DFT results

a-InGaZnO4 (low density, 4.75 g/cc), In atom (bonded to 5 O; to 6 O without the defect; 2.43 Å from the defect) at an O vacancy (charge +2; the missing O was bonded to 1 In and 2 Ga; nearest metals Ga at 1.9 Å, Ga at 2.0 Å, In at 2.4 Å, Ga at 3.3 Å and Ga at 3.5 Å)
functional: LAK on r2SCAN geometries
remark: such values missed their lab check, which had only other elements; a learned potential made the glass
¹¹⁵In nuclear quadrupole coupling constant (C_Q): -69 MHz